{"compound": "RuCuNiPt", "space_group": "Pmmm, orthorhombic", "method": "vdW-DF3-opt1", "calculated electronic band gap [eV]": 0.00}
{"compound": "HfZrPtS6", "space_group": "P3m1", "system": "+0.75% biaxial strain in the (0001) plane", "method": "r²SCAN+D3(BJ)", "lowest ω_opt(Γ) (< 0 if imaginary) [cm⁻¹]": 22.95}
{"compound": "AcSBr", "space_group": "P4/nmm, tetragonal", "system": "uniaxially strained by +2.4% along [001]", "method": "DFT (PBEsol)", "remark": "without LO-TO splitting", "ω_max(Γ) [cm⁻¹]": 253}
{"compound": "Zr₂ScMg", "space_group": "P4mm, tetragonal", "method": "r2SCAN meta-GGA", "room-temperature resistivity [uOhm cm]": 108.8}
{"compound": "K₂CsAs", "space_group": "Fm-3m, cubic", "method": "SCAN", "formation energy [eV per atom]": -0.42}
{"compound": "Ga₂At₃", "space_group": "I4₁/amd, tetragonal", "system": "+0.75% isotropic strain within the (110) plane", "method": "r2SCAN meta-GGA", "remark": "without LO-TO splitting", "ω_max(Γ) [cm⁻¹]": 106}
{"compound": "L12 AgPt₃", "space_group": "Pm-3m, cubic", "method": "v2-sregTM", "average electron speed at the Fermi level [10⁵ m/s]": 4.280}
{"compound": "Al6SbAs5", "space_group": "Cm", "method": "PET-MAD-S 1.6 (machine-learned potential)", "ΘD (elastic) [K]": 345.4}
{"compound": "L12 Ir₃V", "method": "r²SCAN+SOC", "DOS within ~0.2 eV of EF [states/eV per atom]": 0.503}
{"compound": "ordered PbS₀.₄Se₀.₆", "space_group": "I4/mmm, tetragonal", "method": "BEEF-vdW", "mean atomic volume [Å3/atom]": 29.7}
{"compound": "In₂ScS₄Br", "space_group": "C2/m, monoclinic", "method": "r2SCAN meta-GGA", "remark": "without LO-TO splitting", "ω_max(Γ) [cm⁻¹]": 318}
{"compound": "In₂AgNiPd", "space_group": "P3m1, trigonal", "system": "under an applied pressure of 8 GPa", "method": "LAK", "mean atomic volume [Å3/atom]": 18.2}